According to HSE06@PBE, a two-dimensional (2D) nanosheet of InS [C2/m] (1 monolayer) has a conduction band minimum below the vacuum level of 3.47 eV. Experimentally, Te (P3121) has an electron affinity of 4.6 eV. At the DFT (LDA) level, the (0001) surface of trigonal Te [P3121] (6.0 Å film) shows a conduction band minimum below the vacuum level of 5.04 eV. According to DFT-PBE, the (11-20) surface of CdSiN2 [R3m] (film 9.4 angstroms in thickness) has an ionization potential (IP) of 4.98 eV. At the DFT-PBE level, a neutral vacancy on the Be sublattice (site 2 of 3) in CuBe3 [C2/m] (24-atom simulation cell, Cu-rich chemical potentials) (remark: doubtful: it includes the strain energy of another functional's geometry) shows a formation energy E_f of 0.58 eV. At the PBE0@PBE level, the (11-20) surface of BiNaTe2 [R3m] (film 7.9 angstroms in thickness) shows a conduction band minimum below the vacuum level of 3.50 eV. According to rev-vdW-DF2, ordered In0.5Ga0.5Se [P-3m1] has a volume of 27.4 Å³/atom. At the RPBE level, NbTiSi4 [Amm2] (remark: doubtful: it includes the strain energy of another functional's geometry) shows a formation enthalpy of -0.44 eV per atom. At the DFT-r2SCAN level, the (100) surface of NiPtGe [Pmmn] (film 7.0 angstroms in thickness) shows a D(E) averaged from about 0.2 eV below to about 0.2 eV above EF of 0.656 states/eV per atom.